First-principles data

## orthorhombic Nb2B3(010)/wurtz-stannite Cu2HgSiS4(110) stack
r²SCAN+rVV10 results
remark: this method failed a lab check: work of separation
ideal work of separation: 2.15 J m⁻²

## cubic scandium fluoride (110) grown on cubic copper(I) bromide (110)
r²SCAN+rVV10 with HSE06 band edges results
valence band offset (film relative to the substrate): -5.35 eV
conduction band offset (film relative to the substrate): 1.26 eV

## Pbca HfO2(010) on F-43m GaP(110)
r²SCAN+rVV10 results
ideal work of separation: 1.51 J m⁻²
shortest nearest-neighbour distance across the interface: 1.93 Å
interface dipole Δ: -0.516 eV

## La2MgNi16 in R3m, (12-32) surface
r²SCAN results
specific surface energy: 1.88 J m⁻²

## strontium fluoride (111) (fluorite type) covered by AgMg(110)
r²SCAN+rVV10 results
vertical distance across the interface: 2.19 Å

## orthorhombic Y3Ge5(010)/orthorhombic titanium monosilicide (001) stack
r²SCAN+rVV10 results
ideal work of separation: 1.83 J m⁻²
shortest nearest-neighbour distance across the interface: 2.42 Å
contact potential difference Φ(film) − Φ(substrate): -0.361 eV

## film of MoPt on a-HfSiO4
r²SCAN results
remark: a learned potential made the glass; this method failed a lab check: effective work function on HfO₂
effective metal work function: 4.60 eV

## rhombohedral trinickel diselenide (10-11)/tetragonal zirconia(001) stack
r²SCAN+rVV10 results
remark: this method failed a lab check: work of separation
ideal work of separation: 0.420 J m⁻²

## platinum ditelluride/1L bismuth oxyiodide contact
r²SCAN+rVV10 results
ideal work of separation (unrelaxed): 0.231 J m⁻²
out-of-plane spacing between the 2D layer and the electrode: 3.66 Å
work function Φ of the contact: 4.40 eV
vacuum level change (sheet-covered minus bare surface): 0.126 eV

## Fm-3m Al(110) on F-43m SiGe(110)
r²SCAN+rVV10 results
shortest nearest-neighbour distance across the interface: 2.50 Å
interface dipole Δ: -0.957 eV

## cubic titanium nitride (100)/rhombohedral calcium cyanamide (01-12) stack
r²SCAN+rVV10 results
remark: this method failed a lab check: work of separation
ideal work of separation: 0.704 J m⁻²

## tetragonal hafnium oxide (100) grown on cubic barium fluoride (110)
r²SCAN+rVV10 with HSE06 band edges results
valence band offset (film relative to the substrate): 3.45 eV
conduction band offset (film relative to the substrate): 0.918 eV

## tetragonal PrSF(001)/cubic indium phosphide (110) stack
r²SCAN+rVV10 results
ideal work of separation: 0.847 J m⁻²
shortest nearest-neighbour distance across the interface: 2.64 Å
interface dipole Δ: -0.335 eV

## tetragonal tungsten trioxide (001) covered by hexagonal hafnium(0001)
r²SCAN+rVV10 with HSE06 band edges results
remark: this method failed a lab check: a barrier's change between two metals on one substrate
n-type barrier height: -0.917 eV
p-type barrier height: 2.58 eV

## wurtzite-derived Mg2PN3(100) grown on chalcopyrite copper aluminum ditelluride (110)
r²SCAN+rVV10 with HSE06 band edges results
valence band offset (film relative to the substrate): -0.762 eV
conduction band offset (film relative to the substrate): 2.28 eV

## hafnium oxide (210) (polar orthorhombic hafnia structure) covered by gold(001)
r²SCAN+rVV10 results
vertical distance across the interface: 2.05 Å

## B2 HoMg(110)/cubic TiW(110) [bcc (110)] stack, lattice match 2
r²SCAN+rVV10 results
ideal work of separation: 2.85 J m⁻²
shortest nearest-neighbour distance across the interface: 2.85 Å
contact potential difference Φ(film) − Φ(substrate): -0.986 eV

## calcium hydroxide/tungsten ditelluride bilayer
r²SCAN+rVV10 results
E_bind: 13.4 meV Å⁻²
d_interlayer: 2.62 Å
interface dipole Δ: -0.171 eV

## cubic barium zirconate (110)/cubic rubidium hexachloroplatinate (110) stack
r²SCAN+rVV10 results
ideal work of separation: 0.283 J m⁻²
shortest nearest-neighbour distance across the interface: 2.91 Å
interface dipole Δ: 0.158 eV

## boron nitride/SiH bilayer
HSE06 with r²SCAN's spin-orbit shift results
calculated energy gap of the bottom layer: 2.91 eV
calculated energy gap of the top layer: 5.65 eV

## Cu(001) on LiGaO2(010) (β-NaFeO2 structure)
r²SCAN+rVV10 results
vertical distance across the interface: 1.83 Å

## film of Ti3Sb on a-Al2O3
r²SCAN with HSE06 band edges results
remark: a learned potential made the glass; doubtful
p-type barrier height: 4.71 eV

## cubic indium arsenide (111)A covered by hexagonal Y5Ge3(0001)
r²SCAN+rVV10 with HSE06 band edges results
remark: this method failed a lab check: a barrier's change between two metals on one substrate
n-type barrier height: -0.311 eV
p-type barrier height: 0.602 eV

## beryllium oxide (11−20) (wurtzite type) covered by nickel(001)
r²SCAN+rVV10 with HSE06 band edges results
n-type barrier height: 5.09 eV

## Ta(110) on TaN-ended Ta2N(10−11) (ε-Fe2N structure)
r²SCAN+rVV10 results
ideal work of separation: 3.71 J m⁻²
effective work of adhesion min(W_sep, 2γ_metal): 3.71 J m⁻²
Young–Dupré contact angle: 72.7 °
vertical distance across the interface: 1.75 Å

## tetragonal molybdenum disilicide (101)/β-YSF(10-10) stack, lattice match 2
r²SCAN+rVV10 results
remark: this method failed a lab check: work of separation
ideal work of separation: 1.04 J m⁻²

## P63/mmc Mg(10-10) on C2/m As2Te3(100)
r²SCAN+rVV10 results
remark: this method failed a lab check: work of separation
ideal work of separation: 1.21 J m⁻²

## bismuth telluride/phosphorene bilayer
r²SCAN+rVV10 results
E_bind: 16.7 meV Å⁻²
d_interlayer: 3.48 Å
interface dipole Δ: -0.0457 eV

## CoZn3 in I4/mmm
r²SCAN results
largest atom-resolved magnetic moment: 1.28 Bohr magnetons
magnetization: 0.24 T
magnitude of the spin polarization at the Fermi level: 53 %
energy of the lowest non-ferromagnetic order relative to the ferromagnetic state: 10 meV per magnetic atom

## wurtzite-derived Mg2SbN3
G0W0 with spin-orbit coupling results
calculated band gap Eg: 3.09 eV

## cubic LaZn(111)/α-ThSiO4(110) stack
r²SCAN+rVV10 results
shortest nearest-neighbour distance across the interface: 2.34 Å
interface dipole Δ: 0.0488 eV

## In0.25Ga0.75As0.25Sb0.75/GaSb0.9375As0.0625 grown on GaSb(001)
HSE06 + spin-orbit coupling results
conduction band offset (second layer relative to the first layer): 0.235 eV
valence band offset (first layer relative to the second layer): -0.0577 eV
calculated energy gap of the first layer: 0.323 eV
calculated energy gap of the second layer: 0.500 eV